| formula | symmetry | functional | result |
|---|---|---|---|
| CoPt4Zn | P4/mmm | PET-OMat-S (machine-learned potential) | single-crystal elastic constant C44 84.61 GPa; VRH Poisson's ratio 0.333; vL (polycrystal) 4.189 km/s; transverse wave speed cT in a polycrystalline solid 2.098 km/s; elastic-constant Debye temperature TD 287.0 K |
| RhNb4Ta3 | P4/mmm, #123 | PET-OMat-S (machine-learned potential) | single-crystal elastic constant C44 30.36 GPa; VRH Poisson's ratio 0.412; vL (polycrystal) 4.427 km/s; transverse wave speed cT in a polycrystalline solid 1.712 km/s; elastic-constant Debye temperature TD 221.4 K |
| GaCu2RuSc4 | R-3m, #166 | PET-OMAD-S (machine-learned potential) | single-crystal elastic constant C44 37.82 GPa; VRH Poisson's ratio 0.322; vL (polycrystal) 5.079 km/s; transverse wave speed cT in a polycrystalline solid 2.604 km/s; elastic-constant Debye temperature TD 339.1 K |
| Co6BSn2 | Fm-3m, #225 | DFT (PBEsol) | single-crystal elastic constant C44 119.4 GPa; maximum site-projected spin moment 0.108 μ_B; VRH Poisson's ratio 0.272; vL (polycrystal) 5.960 km/s; transverse wave speed cT in a polycrystalline solid 3.335 km/s; elastic-constant Debye temperature TD 490.4 K |
| CdZn2S2Te | P3m1 | Stillinger-Weber (force field) | single-crystal elastic constant C44 31.27 GPa; VRH Poisson's ratio 0.301; vL (polycrystal) 5.208 km/s; transverse wave speed cT in a polycrystalline solid 2.776 km/s; elastic-constant Debye temperature TD 318.2 K |
| VCaRbI6 | P312, #149 | PET-OMat-S (machine-learned potential) | single-crystal elastic constant C44 4.10 GPa; maximum phonon frequency at Γ (simulation cell) 209.2 cm-1; VRH Poisson's ratio 0.319; vL (polycrystal) 1.892 km/s; transverse wave speed cT in a polycrystalline solid 0.976 km/s; elastic-constant Debye temperature TD 90.14 K |
| CoZrGe | P4/nmm, #129 | PET-OMat-S (machine-learned potential) | single-crystal elastic constant C44 82.04 GPa; VRH Poisson's ratio 0.260; vL (polycrystal) 5.858 km/s; transverse wave speed cT in a polycrystalline solid 3.338 km/s; elastic-constant Debye temperature TD 439.6 K |
| KFrCl2 | R-3m, #166 | PET-MAD-S 1.6+D3(BJ) (machine-learned potential) | single-crystal elastic constant C44 10.95 GPa; VRH Poisson's ratio 0.288; vL (polycrystal) 2.604 km/s; transverse wave speed cT in a polycrystalline solid 1.421 km/s; elastic-constant Debye temperature TD 141.2 K |
| Al6CuNiPt2 | P3m1, #156 | EAM (force field) | single-crystal elastic constant C44 20.11 GPa; VRH Poisson's ratio 0.435; vL (polycrystal) 3.803 km/s; transverse wave speed cT in a polycrystalline solid 1.285 km/s; elastic-constant Debye temperature TD 173.3 K |
| RuRhNi2 | I-4m2 | PET-OMat-S (machine-learned potential) | single-crystal elastic constant C44 142.6 GPa; VRH Poisson's ratio 0.305; vL (polycrystal) 5.962 km/s; transverse wave speed cT in a polycrystalline solid 3.155 km/s; elastic-constant Debye temperature TD 454.2 K |
| HfMnAs2 | P-3m1, #164 | PET-OMat-S (machine-learned potential) | single-crystal elastic constant C44 71.82 GPa; VRH Poisson's ratio 0.226 |
| Ta2Zr | P6_3/mmc, #194 | PET-MAD-S 1.6 (machine-learned potential) | single-crystal elastic constant C44 67.27 GPa; VRH Poisson's ratio 0.265; vL (polycrystal) 4.416 km/s; transverse wave speed cT in a polycrystalline solid 2.498 km/s; elastic-constant Debye temperature TD 303.0 K |
| ZnIr5Nb4 | P4/mmm, #123 | MACE-MPA-0 (machine-learned potential) | single-crystal elastic constant C44 102.8 GPa; VRH Poisson's ratio 0.324; vL (polycrystal) 4.996 km/s; transverse wave speed cT in a polycrystalline solid 2.550 km/s; elastic-constant Debye temperature TD 338.9 K |
| ScYSe2 | P-3m1, #164 | PET-OMat-S (machine-learned potential) | single-crystal elastic constant C44 67.29 GPa; VRH Poisson's ratio 0.279; vL (polycrystal) 5.013 km/s; transverse wave speed cT in a polycrystalline solid 2.775 km/s; elastic-constant Debye temperature TD 324.7 K |
| Sc2MgSi2 | P4/mbm, #127 | PET-OMat-S (machine-learned potential) | single-crystal elastic constant C44 83.16 GPa; maximum phonon frequency at Γ (simulation cell) 434.8 cm-1; VRH Poisson's ratio 0.232; vL (polycrystal) 7.330 km/s; transverse wave speed cT in a polycrystalline solid 4.329 km/s; elastic-constant Debye temperature TD 537.9 K |
| RuTa2ZrBa4O12 | R-3m, #166 | MACE-MPA-0 (machine-learned potential) | single-crystal elastic constant C44 20.50 GPa; maximum phonon frequency at Γ (simulation cell) 756.6 cm-1; VRH Poisson's ratio 0.348; vL (polycrystal) 4.910 km/s; transverse wave speed cT in a polycrystalline solid 2.369 km/s; elastic-constant Debye temperature TD 321.3 K |
| InYS2 | R3m, #160 | r2SCAN meta-GGA | single-crystal elastic constant C44 11.66 GPa; VRH Poisson's ratio 0.285; vL (polycrystal) 3.833 km/s; transverse wave speed cT in a polycrystalline solid 2.102 km/s; elastic-constant Debye temperature TD 235.4 K |
| W8Cr | I4/mmm | PET-OMat-S (machine-learned potential) | single-crystal elastic constant C44 130.0 GPa; maximum phonon frequency at Γ (simulation cell) 253.2 cm-1; VRH Poisson's ratio 0.296; vL (polycrystal) 5.096 km/s; transverse wave speed cT in a polycrystalline solid 2.741 km/s; elastic-constant Debye temperature TD 363.7 K |
| AuPd3P8 | R-3, #148 | PET-OMAD-S (machine-learned potential) | single-crystal elastic constant C44 88.08 GPa; VRH Poisson's ratio 0.289 |
| ZnTi4N3 | P6_3/mmc, #194 | GFN1-xTB (tight binding) | single-crystal elastic constant C44 78.64 GPa; VRH Poisson's ratio 0.281 |
| Al2W3Nb3 | R32, #155 | PET-OMAD-S (machine-learned potential) | single-crystal elastic constant C44 100.5 GPa; maximum phonon frequency at Γ (simulation cell) 312.7 cm-1; VRH Poisson's ratio 0.304; vL (polycrystal) 5.176 km/s; transverse wave speed cT in a polycrystalline solid 2.744 km/s; elastic-constant Debye temperature TD 361.9 K |
| Co3Mn3Si2 | R3m, #160 | PET-OMat-S (machine-learned potential) | single-crystal elastic constant C44 88.61 GPa; VRH Poisson's ratio 0.287; vL (polycrystal) 6.804 km/s; transverse wave speed cT in a polycrystalline solid 3.716 km/s; elastic-constant Debye temperature TD 552.7 K |
| CdZnCaTeO6 | R3, #146 | SevenNet-0 (machine-learned potential) | single-crystal elastic constant C44 48.29 GPa; maximum phonon frequency at Γ (simulation cell) 660.9 cm-1; ΔH_mix relative to CaZn2TeO6 (R3) and CaCd2TeO6 (R3) 28.73 meV atom⁻¹; VRH Poisson's ratio 0.328; vL (polycrystal) 5.730 km/s; transverse wave speed cT in a polycrystalline solid 2.901 km/s |
| Ag3Rb2CsSb2 | R-3m, #166 | HSE06 hybrid DFT | single-crystal elastic constant C44 10.90 GPa; VRH Poisson's ratio 0.285; vL (polycrystal) 2.378 km/s; transverse wave speed cT in a polycrystalline solid 1.304 km/s; elastic-constant Debye temperature TD 131.3 K |